Computed values

compound & space group & functional & result \\
\hline
BaAgSF & #129 & DFT-r2SCAN & u_rms,∥c(Ag, 298 K) 0.140 Å; rms displacement of Ag perpendicular to c at 298 K 0.154 Å; u_rms,∥c(Ba, 298 K) 0.101 Å; rms displacement of Ba perpendicular to c at 298 K 0.094 Å; u_rms,∥c(S, 298 K) 0.111 Å; rms displacement of S perpendicular to c at 298 K 0.103 Å \\
clinoenstatite (magnesium metasilicate) & #14 & DFT-r2SCAN & RMS atomic displacement (O, a axis, 298 K) 0.071 Å; square root of the b-axis mean-square displacement of O at 298 K 0.077 Å; u_rms,∥c(O, 298 K) 0.071 Å \\